Computed values

PbCd3Se2S2 (space group P1), Cm order with 54% unlike pairs; rev-vdW-DF2 (remark: doubtful: it includes the strain energy of another functional's geometry); energy relative to the Cm order with 64% unlike pairs 17.36 meV/atom